First-principles data

Formula & Symmetry & Case & Theory & Result \\
\hline
rhombohedral Ni-Zn compound Ni$_{4}$Zn & R$\bar{3}$m, no. 166 & (10$\bar{1}$1)-oriented surface, 6.5 Å thick & PBEsol & density of states within about 0.2 eV of the Fermi level 1.424 states/eV per atom; spin polarisation near the Fermi level -63.80 %; largest spin moment on one atom 0.765 μB \\
V3Si2 & P4/mbm & (100) surface, 9.5 Å film & LDA & density of states within about 0.2 eV of the Fermi level 0.856 states/eV per atom \\